{"formula": "α-cristobalite SiO2(101) with 4.9 single silanols per nm²", "case": "band of the bend of CH bonded to two C and Ru (mixed with the C-C stretch of CH bonded to two C and Ru; the 4th highest in wavenumber of 5 such; 2 modes per cell) at the reacting site before the step O-Ru(C5H5)* + HCOOH → O-Ru(O2CH)* + CpH (earlier: RuCp2 binds at O-H and loses Cp as CpH), 1.6 nm² cell", "xc": "r²SCAN+rVV10", "remark": "such values missed their lab check in r2SCAN+rVV10", "lowest harmonic normal-mode frequency within the band [1/cm]": 990, "harmonic frequency ω of the band's highest-frequency mode [1/cm]": 1011}